{"compound": "Nb diffusion along the Σ3 (112)[1-10] symmetric tilt grain boundary in bcc Mo", "method": "r2SCAN", "remark": "this method missed its lab check", "relative energy of substitutional Nb, referenced to the most stable Nb state there [eV]": 0.00, "energy of the Nb–vacancy complex on Mo sites above the most stable Nb configuration there [eV]": 2.57}